Calculated properties

According to PBEsol, V<sub>S</sub>-N<sub>S</sub> in 2H-MoS<sub>2</sub> [P6<sub>3</sub>/mmc] (2H polytype, at the measured lattice, charge +1, C3v symmetry, local vibrational mode: the highest of 2, 2-fold degenerate) (remark: the structure may be metastable in r2SCAN) has a wave number within the harmonic approximation of 694 cm^-1. At the rev-vdW-DF2 level, a layer of atomic O on the Al-terminated Al3Ta(110) surface (4.3 O atoms/nm²) (remark: this method missed its lab check on pure metals) shows a mean adsorption energy per O atom (O taken from gaseous H2O minus H2, negative if exothermic) of -1.76 eV. At the rev-vdW-DF2 level, an ordered monolayer of the carboxylic acid C5H10O2 (R-COOH → RCOO* + H*, R = butyl, H* on a surface anion) on pristine (001) facet of monoclinic-phase WO<sub>3</sub> (remark: this kind of calculation missed its lab check; at one density or more, protons moved, so the layer isn't quite the equation's product) shows a preferred areal density based on per-molecule energy (1.84 versus 3.69) of 1.84 molecules/nm². According to PBEsol ΔSCF on r2SCAN+rVV10 geometries, an O atom (bonded to C, and to Si of the surface) of intact adsorbed CF3COOH on dried amorphous SiO2, with strained, exposed Si and 1.4 free OH per nm² (coverage 0.69 per nm²) (remark: its lab check passed, but had no case like this; one small patch, and a learned potential made the glass; the surface is metastable, as it has a lower form; at best metastable, as a reacted form is lower) has an O 1s core-electron binding energy (CEBE) from the adsorbate-free substrate's vacuum level on a scale anchored to one measured line of 540.43 eV and an E<sub>B</sub>(O 1s) − E<sub>B</sub>(substrate O 1s) of 2.25 eV. At the B3LYP-D4/C-PCM with no outer waters level, aqueous [Cu(C2H3O2)(OH)]⁻ (linear, singlet, ligand bound by 1 carboxyl O; ligand, in any protonation state: acetate) shows a largest harmonic wavenumber of 3799 cm^-1. According to rev-vdW-DF2, a monolayer of PtSe<sub>2</sub> atop a polar Ga<sub>2</sub>S<sub>3</sub> monolayer isostructural with α-In<sub>2</sub>Se<sub>3</sub> (1×1 PtSe<sub>2</sub> on the tetrahedral side of a 1×1 polar layer strained to match, P toward PtSe<sub>2</sub>) (remark: not checked against measurements) has an E<sub>V</sub> − E<sub>vac</sub> for PtSe<sub>2</sub> (E<sub>vac</sub> taken beneath the polar layer) of -6.973 eV, a CB offset of PtSe<sub>2</sub> measured from the polar layer's CB edge of -0.127 eV and a PtSe<sub>2</sub> CBM referenced to the vacuum level on the polar-layer side of -5.676 eV. At the optB88-vdW//rev-vdW-DF2 level, additional Cl adatom on Mo(321) already carrying 9.0 Cl atoms/nm² (periodic surface cell of 1.11 square nanometres) (remark: the same calculation in rev-vdW-DF2 missed its lab check on clean surfaces; the layer rearranges into a higher form than its reference, and a lower one may exist) shows an energy of adsorption (negative = exothermic) of -3.24 eV and a change in E<sub>ads</sub> with respect to the pristine surface (positive = less strongly bound) of 1.43 eV. At the optB88-vdW on rev-vdW-DF2 geometries level, an ordered monolayer of the thiol C2H6S (R-SH → RS* + ½ H2, R = ethyl) on bare Cu(111) (5.21 molecules per nm², 2 per cell) (remark: this kind of calculation missed its lab check; without the metal adatoms that real thiolates bind; such changes were mostly too negative; noisy by about 0.05 eV) shows a work-function modification Δϕ due to the coating of -1.36 eV.